TaNi3 [P6_3/mmc]; DFT-LDA; density of electronic states g(E) within roughly 0.4 eV on either side of the Fermi level: 0.521 states/eV per atom
Mg4Ga2N [I4_1/amd]; mBEEF; density of electronic states g(E) within roughly 0.4 eV on either side of the Fermi level: 0.154 states/eV per atom
YbRhIn5 [P4/mmm], Ta_Yb defect, on 1 of 4 sublattice sites; optPBE-vdW (remark: doubtful); density of electronic states g(E) within roughly 0.4 eV on either side of the Fermi level: 0.372 states/eV per atom
InAu2Bi [Pmmn]; HSE; density of electronic states g(E) within roughly 0.4 eV on either side of the Fermi level: 0.333 states/eV per atom
Sc4Ru2GaSn [R-3m]; OFR2; density of electronic states g(E) within roughly 0.4 eV on either side of the Fermi level: 0.511 states/eV per atom
FeCo3Pt4Ni6 [Pm]; HSE; density of electronic states g(E) within roughly 0.4 eV on either side of the Fermi level: 0.292 states/eV per atom; spin polarization near the Fermi level: -14.05 %; largest local spin magnetic moment μ_spin: 3.353 μB
Ba4BiSe2 [I4_1/amd], V_Bi^{×} defect, periodic cell with 28 atoms; r²SCAN (remark: doubtful: the average over energy may be far from the value at the Fermi level itself, and can even change the other way); density of electronic states g(E) within roughly 0.4 eV on either side of the Fermi level: 0.794 states/eV per atom
ordered Ta0.25Nb0.75W0.75Mo0.25 [R3m]; WC; density of electronic states g(E) within roughly 0.4 eV on either side of the Fermi level: 0.718 states/eV per atom
TiMo7 [P4/mmm], vanadium-on-molybdenum substitution (site 2 of 4), on 1 of 28 sublattice sites; r2SCAN+SOC; density of electronic states g(E) within roughly 0.4 eV on either side of the Fermi level: 0.542 states/eV per atom
Nb4WMo [P2/m]; GGA-PBEsol; density of electronic states g(E) within roughly 0.4 eV on either side of the Fermi level: 0.928 states/eV per atom
Sr2AuSb [P4/mmm]; r²SCAN; density of electronic states g(E) within roughly 0.4 eV on either side of the Fermi level: 0.282 states/eV per atom
AuAl7 [Fm-3m], V_Au^{×} defect, periodic cell with 64 atoms; GGA-PBEsol; density of electronic states g(E) within roughly 0.4 eV on either side of the Fermi level: 0.387 states/eV per atom
Sc5CNCl7 [P-1], two solute atoms far from each other; TPSS; density of electronic states g(E) within roughly 0.4 eV on either side of the Fermi level: 0.317 states/eV per atom
Sn3S3Se2Te [P1]; rVV10; density of electronic states g(E) within roughly 0.4 eV on either side of the Fermi level: 0.204 states/eV per atom
TiPtAl5 [P4/mmm]; mBEEF; density of electronic states g(E) within roughly 0.4 eV on either side of the Fermi level: 0.441 states/eV per atom
Ti2Ag [I4/mmm], Fe_Ag defect, on 1 of 9 sublattice sites; r²SCAN; density of electronic states g(E) within roughly 0.4 eV on either side of the Fermi level: 0.697 states/eV per atom; spin polarization near the Fermi level: -6.95 %; net spin magnetisation per cell: 1.973 μB; largest local spin magnetic moment μ_spin: 2.783 μB